Computed values

Q: What does r2SCAN give for Os on Ti's site at the I2 stacking fault on (0001) in Ti (P63/mmc) (remark: this method missed its lab check; a lower structure may be missing; this method probably overstates the magnetism)?
A: The Δγ per 1% of sites (dilute random solution estimate) is -12.9 mJ/m².